When W substituting for Ta in Ta2Fe3Ni (space group R-3m) (1 in 8) is calculated with SevenNet-0 (machine-learned potential), the substitution energy is 0.30 eV. We ran sX-LDA on a Mo dopant on a Si site in pyrite-type SiN2 (1 in 16) and found that its calculated widest gap near the Fermi level is 2.562 eV, its calculated gap between filled and empty levels is 1.631 eV, its net spin moment of the cell is 2 μB and its largest spin moment on one atom is 1.839 μB. When Ta4InSe4S4(001) surface (space group F-43m) (15.6 Å film) is calculated with PBEsol, the work function is 4.65 eV. When argentous fluoride(10-10) surface (space group P63/mmc) (13.2 Å film) is calculated with r²SCAN, the work function is 5.33 eV. We ran HSEsol on SnSeTe (space group P21/m) and found that its calculated band gap is 0.00 eV. When a Te dopant on a P site in mercury phosphide HgP2 (space group P-3m1) (1 in 18) is calculated with rVV10, the density of states within about 0.4 eV of the Fermi level is 0.161 states/eV per atom. When ordered In0.25Al0.75Sb(11-20) surface (space group R3m) (8.8 Å film) is calculated with PBEsol, the surface energy is 0.55 J/m². We ran r²SCAN on the (010) surface of indium aluminum telluride InAlTe3 (space group P21/c) (8.1 Å film) and found that its mean distance to the nearest neighbour is 2.618 Å, its distance between the film's outermost nuclei is 7.408 Å and its shortest distance between two atoms is 2.511 Å.